triclinic BaGeO3 (space group P-1, triclinic), gap: G0W0
functional: the Bethe-Salpeter equation (on r2SCAN's bands, from G0W0's gap)
calculated energy of the lowest optically active exciton (with Eg from G0W0): 5.73 eV

monoclinic ZnIBr (space group C2/m, monoclinic)
functional: r2SCAN
enthalpy of formation: -0.85 eV/atom

rhombohedral Ca2ScVO6 (space group R3, rhombohedral)
functional: r2SCAN
hydrostatic piezoelectric coefficient dh: 25.2 pC/N
lowest principal piezoelectric d coefficient (E ∥ polar axis): -1.4 pC/N
maximum shear piezoelectric coefficient: 60.7 pC/N
largest squared coupling factor of the thickness-shear mode: 33.0 %

cubic Na4Sn3O8 (space group P4132, cubic)
functional: r2SCAN
crystal density: 4.91 g/cm³
ΔE vs. competing phases: 30 meV atom⁻¹
cohesive energy per atom: 4.34 eV/atom